Simulation summary

gas-phase reaction Mo(NtBu)2(NMe2)2 → Mo(NtBu)2H(NMe2) + MeN=CH2
functional: transition-state theory on r2SCAN-D4//PBE0-D3(BJ)
remark: not checked against measurements
log10 of the high-pressure-limit rate constant in s⁻¹ at 200 °C: -8.1
log10 of the high-pressure-limit rate constant in s⁻¹ at 300 °C: -4.4
log10 of the high-pressure-limit rate constant in s⁻¹ at 400 °C: -1.8